DFT results

r²SCAN run on Ni₂Si (P4/nmm, No. 129) finished: room-temperature resistivity = 16.5 uOhm cm; vs experiment: Ni2Si (orthorhombic, Pnma): resistivity = 25 μΩ cm (approximate)
r²SCAN run on ScRhCu₄ (F-43m, No. 216), lattice fixed to that of TiRhCu₄ finished: room-temperature resistivity = 21.0 uOhm cm